Simulation summary

The ligand transfer F* + Al(CH3)3 → CH3* + AlF(CH3)2, which hands CH3 to a top Al atom (originally bonded to 2 O and 2 F; already with 1 CH3 in place of as many F) on fluorinated α-Al₂O₃(0001) with 10.2×10¹⁴ F/cm² (1.37 nm^2 surface supercell) was studied in rev-vdW-DF2//r2SCAN+rVV10 (remark: r2SCAN+rVV10 missed its lab check on barriers; a higher saddle may lie on the way; a lower path may exist; a more strongly bound state lies off this path; the ligand ends on another atom; the saddle may be that of another motion; the starting surface has a lower form), where its overall barrier (largest rise from any state to a later one, desorption included) equals 0.87 eV.

Within HISS, C substituting for Al in w-AlN (N↑ − N↓ equivalent to 1 μB at q = -2 and 0 μB at q = -3, higher-lying local minimum at q = -3) (remark: it has rearranged away from the named sites; one charge is never the lowest (negative U)) is found to have a mass-weighted displacement ΔQ between the charge states (-2/-3) of 6.68 amu^½ Å and a largest displacement of an atom between the charge states (-2/-3) of 1.37 Å.

diffusion of the pair of substitutional S and a vacancy on Rh sites along the Σ5 (310)[001] symmetric tilt grain boundary in CsCl-type RhAl was studied in DFT (PBEsol) (remark: not checked against measurements), where its migration barrier (along [001]) equals 1.95 eV.

Within RPBE, vanadium at the Σ9 (114)[11̄0] symmetric tilt grain boundary in bcc molybdenum (Γ = 1/0.84 atoms/nm²) (remark: the same calculation in r2SCAN missed its lab check) is found to have a segregation energy from a substitutional site in bulk Mo (negative if bound) (most stable site) of -0.06 eV.